Simulation summary

When CoSbF6 (space group R3) is calculated with r2SCAN+U+rVV10, the density is 4.27 g/cm³ and the energy above competing phases is 72 meV/atom.

We ran r2SCAN+rVV10 on TiVMoSe5 (space group P-3) and found that its density is 5.85 g/cm³, its energy above competing phases is 32 meV/atom, its cohesive energy is 4.69 eV/atom and its states at Fermi level is 0.20 per eV per atom.

When Ge3MoSe6 (space group P1) is calculated with r2SCAN+rVV10, the density is 5.19 g/cm³, the energy above competing phases is 22 meV/atom and the cohesive energy is 3.83 eV/atom.

When Al7C (space group P4/mmm) is calculated with DFT (r2SCAN), the density is 2.51 g/cm³, the energy above competing phases is 320 meV/atom, the cohesive energy is 3.84 eV/atom and the states at Fermi level is 0.33 per eV per atom.

When K2Ba2GaGe2 (space group C2/m) is calculated with DFT (r2SCAN), the density is 3.56 g/cm³, the energy above competing phases is 97 meV/atom, the cohesive energy is 2.73 eV/atom and the states at Fermi level is 0.72 per eV per atom.

We ran DFT (r2SCAN) on Y2CrMnC4 (space group Pmm2) and found that its density is 5.38 g/cm³, its cohesive energy is 5.98 eV/atom and its states at Fermi level is 0.296 per eV per atom.

We ran r2SCAN+rVV10 on Li26AgBi9 (space group P6_3/mcm) and found that its density is 4.79 g/cm³, its energy above competing phases is 8 meV/atom and its cohesive energy is 2.48 eV/atom.

When Sn2TeO6 (space group P2_1/c) (without spin polarization) is calculated with r2SCAN+rVV10, the density is 6.54 g/cm³ and the cohesive energy is 4.54 eV/atom.

We ran r2SCAN+rVV10 on Sc2Ge2Te5 (space group P-3m1) and found that its density is 5.54 g/cm³, its energy above competing phases is 57 meV/atom, its cohesive energy is 4.00 eV/atom and its states at Fermi level is 0.15 per eV per atom.

When MnPdGe2 (space group Pmc2_1) is calculated with DFT (r2SCAN), the density is 8.08 g/cm³, the energy above competing phases is 39 meV/atom, the cohesive energy is 4.03 eV/atom and the states at Fermi level is 0.36 per eV per atom.

When In2B (space group Cmcm) is calculated with DFT (r2SCAN), the density is 6.55 g/cm³, the energy above competing phases is 236 meV/atom, the cohesive energy is 3.43 eV/atom and the states at Fermi level is 0.33 per eV per atom.

We ran r2SCAN+rVV10 on GeV2Se5 (space group P2_1/m) and found that its density is 5.46 g/cm³, its energy above competing phases is 59 meV/atom, its cohesive energy is 4.11 eV/atom and its states at Fermi level is 0.32 per eV per atom.

When Cu5Co4Se8 (space group P-4m2) is calculated with DFT (r2SCAN), the density is 5.85 g/cm³, the cohesive energy is 3.67 eV/atom and the states at Fermi level is 0.252 per eV per atom.

We ran DFT (r2SCAN) on Sc4NbS8 (space group R-3m) and found that its density is 3.28 g/cm³, its energy above competing phases is 135 meV/atom, its cohesive energy is 5.39 eV/atom and its states at Fermi level is 0.18 per eV per atom.

We ran DFT (PBEsol) on FePtSi2 (space group Pmn2_1) and found that its density is 9.74 g/cm³ and its states at Fermi level is 0.26 per eV per atom.

We ran r2SCAN+rVV10 on Bi2SbTe5 (space group R3m) and found that its density is 7.15 g/cm³, its energy above competing phases is 19 meV/atom, its cohesive energy is 2.74 eV/atom and its states at Fermi level is 0.22 per eV per atom.

When MgZnPt2S4 (space group P-4m2) is calculated with r2SCAN+rVV10, the density is 6.41 g/cm³ and the cohesive energy is 4.27 eV/atom.

We ran r2SCAN+rVV10 on RuPSe (space group P2_1/c) and found that its density is 7.10 g/cm³ and its cohesive energy is 5.02 eV/atom. When RuPSe (P21/c) is measured, the density is 7.14 g/cm³ (arsenopyrite type, 298 K, X-ray density).

When BaAg2MnO6 (space group P-1) is calculated with DFT (r2SCAN), the density is 5.71 g/cm³, the energy above competing phases is 178 meV/atom and the cohesive energy is 4.01 eV/atom.

When Co2Ni2PdAs (space group Cmcm) is calculated with DFT (PBEsol), the density is 9.61 g/cm³, the energy above competing phases is 64 meV/atom and the states at Fermi level is 0.84 per eV per atom.

We ran DFT (r2SCAN) on Cu4GeO4 (space group I4_1/a) and found that its density is 5.27 g/cm³, its energy above competing phases is 130 meV/atom and its cohesive energy is 4.24 eV/atom.

We ran r2SCAN+U on Lu2CuFeO5 (space group P-6m2) and found that its density is 7.67 g/cm³.

We ran r2SCAN+rVV10 on Pb5HfO8 (space group P2_12_12) and found that its density is 8.95 g/cm³ and its cohesive energy is 4.97 eV/atom.

When RhAu3Sb2 (space group P2_1/c) is calculated with r2SCAN+rVV10, the density is 13.00 g/cm³, the energy above competing phases is 137 meV/atom, the cohesive energy is 3.93 eV/atom and the states at Fermi level is 0.35 per eV per atom.

When neltnerite (CaMn6SiO12) is calculated with r2SCAN+U, the density is 4.59 g/cm³ and the energy above competing phases is -12 meV/atom. Measurements on it find a density of 4.65 g/cm³ (neltnerite, X-ray cell).

When Zr9C (space group Pc) is calculated with DFT (r2SCAN), the density is 6.45 g/cm³, the energy above competing phases is 25 meV/atom, the cohesive energy is 6.08 eV/atom and the states at Fermi level is 0.67 per eV per atom.

We ran DFT (r2SCAN) on ScRuSn2 (space group Cmce) and found that its density is 7.85 g/cm³, its energy above competing phases is 146 meV/atom, its cohesive energy is 4.56 eV/atom and its states at Fermi level is 0.21 per eV per atom.

When rocksalt rubidium bromide is calculated with DFT (r2SCAN), the density is 3.31 g/cm³ and the cohesive energy is 3.03 eV/atom. As measured, RbBr (Fm-3m) has a density of 3.35 g/cm³ (single crystal, 300 K) and a cohesive energy of 139.3 kcal/mol.

We ran DFT (r2SCAN) on ZrTi2C (space group C2/m) and found that its density is 5.12 g/cm³, its energy above competing phases is 116 meV/atom, its cohesive energy is 6.12 eV/atom and its states at Fermi level is 0.67 per eV per atom.

When NiAl2 (space group Fm-3m) is calculated with DFT (r2SCAN), the density is 4.18 g/cm³, the energy above competing phases is 91 meV/atom, the cohesive energy is 4.39 eV/atom and the states at Fermi level is 0.42 per eV per atom.

We ran r2SCAN+rVV10 on V2OS3 (space group P-6m2) and found that its density is 3.87 g/cm³, its energy above competing phases is 235 meV/atom, its cohesive energy is 4.90 eV/atom and its states at Fermi level is 0.16 per eV per atom.

We ran r2SCAN+U on Gd3TiO6 (space group Cmc2_1) and found that its density is 7.27 g/cm³ and its energy above competing phases is 78 meV/atom.